Q: What does DFT-PBE give for Al3Pt3PdGe (space group P1, No. 1) (remark: doubtful: it includes the strain energy of another functional's geometry)?
A: The energy relative to the composition-weighted average of Pd4Al3Ge and Pt4Al3Ge in their R3 forms is -10.54 meV atom⁻¹.